Simulation summary

* SiOCH model surface of methylated a-SiO₂ (2.8 Si-CH₃/nm², 1.4 OH/nm²), reaction Ru(tmm)(CO)3 → Ru(tmm)(CO)2* + CO (Ru(tmm)(CO)3 = tricarbonyl(trimethylenemethane)ruthenium) at a full inhibitor layer of octylphosphonic acid (bound by OctPO3H2 + OH* → PC8H18O3* + H2O; 0.7 per nm²), 1.45 nm² cell: rev-vdW-DF2//r²SCAN+rVV10 (remark: not checked against measurements; one patch of a glass that a learned potential made; the slab may have a lower form) reaction energy from the separated reactants to the separated products 1.42 eV